Simulation summary

* InGaZnO4 in a low-density amorphous state at 4.75 g/cm³, O atom (bonded to 1 In and 2 Zn; 3.37 Å from the defect) at an O vacancy (charge +2; the missing O was bonded to 1 In and 2 Zn; nearest metals In at 2.3 Å, Zn at 2.5 Å, Zn at 2.8 Å, Ga at 3.2 Å and Ga at 3.4 Å): r2SCAN meta-GGA (remark: not checked against measurements; a learned potential made the glass; without the cell's charged background, about 0.2 eV higher per unit of positive charge; with the core hole its sign may differ) initial-state O 1s binding-energy shift (relative to its element's mean in the defect-free film) 0.60 eV, initial-state O 1s binding-energy shift (relative to the same atom without the defect) 0.65 eV